PBEsol predicts that a (010) slab of Ag$_{2}$CuSn (space group No. 6) (16.0 Å slab) has a surface energy per unit area of 0.8 J/m². PET-MAD-S 1.6 (machine-learned potential) predicts that the (10-10) surface of HfTi2N3 (space group P-3m1) (10.6 Å film) has a surface energy per unit area of 2.8 J/m². r2SCAN gives a (110) slab of NbRh (space group No. 123) (8.0 Å slab) a surface energy per unit area of 2.7 J/m². PBE+D3(BJ) gives the (010) surface of AgBiO2 (space group C2/m) (8.8 Å film) (remark: doubtful: it includes the strain energy of another functional's geometry) a surface energy per unit area of 0.5 J/m².